Simulation summary

| Formula | Symmetry | System | Functional | Remark | E$_{surf}$ [J m⁻²] |
|---|---|---|---|---|---|
| AlPdTb(11-20) surface | #189 | - | r2SCAN meta-GGA | - | 1.4 |
| B$_{3}$F$_{2}$LiNd$_{6}$O$_{13}$(001) surface | #15 | - | r2SCAN meta-GGA | - | 0.8 |
| InMg$_{3}$N(111) surface | #221 | - | r2SCAN meta-GGA | - | 1.0 |
| margarosanite (Ca$_{2}$O$_{9}$PbSi$_{3}$) | - | (001) slab | r2SCAN meta-GGA | - | 0.2 |
| C$_{2}$KNdO$_{6}$(10-2) surface | #31 | - | r2SCAN meta-GGA | - | 0.5 |
| GeMg$_{3}$N$_{3}$(3-2-12) surface | #148 | - | r2SCAN meta-GGA | - | 1.1 |
| CaS$_{4}$Sc$_{2}$(101) surface | #62 | - | r2SCAN meta-GGA | - | 0.8 |
| zircon-type O$_{4}$ScV(100) surface | #141 | - | r2SCAN meta-GGA | - | 0.6 |
| Ca3ZnO4 | P63mc | (0001) surface | r2SCAN meta-GGA | - | 0.7 |
| CoFe$_{5}$(213) surface | #123 | - | r2SCAN meta-GGA | - | 2.8 |
| Ge$_{2}$MnSe$_{4}$(100) surface | #62 | - | r2SCAN meta-GGA | - | 0.1 |
| Ag2ZnSiO4 | Pc | (010) surface | r2SCAN meta-GGA | - | 0.6 |
| Li$_{2}$SiTe$_{4}$Zn(112) surface | #121 | - | r2SCAN meta-GGA | - | 0.3 |
| Gd$_{2}$O$_{5}$Re(211) surface | #85 | - | r2SCAN meta-GGA | - | 1.1 |
| CaMg2H6 | P4/mmm | (201) surface | r²SCAN+rVV10 | - | 0.7 |
| Ba$_{2}$Si(011) surface | #62 | - | r2SCAN meta-GGA | - | 0.5 |
| Al$_{6}$Ge$_{5}$(0001) surface | #167 | - | r2SCAN meta-GGA | - | 0.8 |
| Li$_{8}$Nb$_{7}$O$_{24}$Ta(10-11) surface | #146 | - | r2SCAN meta-GGA | - | 0.9 |
| BaNb$_{2}$O$_{6}$(100) surface | #55 | - | r2SCAN meta-GGA | - | 0.8 |
| Cs$_{3}$O$_{8}$Ta(310) surface | #121 | - | r2SCAN meta-GGA | - | 0.3 |
| La2Te | Pnma | (102) surface | r²SCAN+rVV10 | - | 0.8 |
| Se$_{5}$Tb$_{2}$Zr(011) surface | #62 | - | r2SCAN meta-GGA | - | 0.6 |
| Zr2Co | I4/mcm | (100) surface | r2SCAN meta-GGA | - | 1.9 |
| NiSO4 | Cmcm | (221) surface | r²SCAN+U | - | 0.8 |
| CdKScTe$_{3}$(130) surface | #63 | - | r²SCAN+rVV10 | - | 0.4 |
| Ag$_{2}$BeS$_{4}$Si(121) surface | #82 | - | r²SCAN+rVV10 | - | 0.7 |
| Ca$_{3}$Ge$_{2}$Li$_{4}$N$_{6}$(100) surface | #12 | - | r2SCAN meta-GGA | - | 1.1 |
| SbAsTe3 | P21/m | (001) surface | r²SCAN+rVV10 | - | 0.2 |
| NiNbO4 | I41md | (310) surface | r2SCAN meta-GGA | may be polar | 1.2 |
| Ge$_{2}$Sb$_{2}$Y$_{5}$(100) surface | #64 | - | r2SCAN meta-GGA | - | 0.7 |
| Al$_{2}$As$_{4}$Sr$_{3}$(201) surface | #15 | - | r²SCAN+rVV10 | - | 0.8 |
| P$_{2}$Se$_{2}$Te(10-1) surface | #12 | - | r²SCAN+rVV10 | - | 0.3 |